First-principles data

r2SCAN+rVV10 predicts that CaBe(OH)4 [Cc] has a mean atomic volume of 8.1 Å³/atom.
r2SCAN+U gives MnHAsO3 [P21] a mean atomic volume of 13.8 Å³/atom.
r2SCAN+rVV10 predicts that CsLi3Cl4 [I-4m2] has a mean atomic volume of 23.5 Å³/atom.
r2SCAN+rVV10 gives Ba2Pd3O4Cl2 [C2/m] (no spin) a mean atomic volume of 20.4 Å³/atom.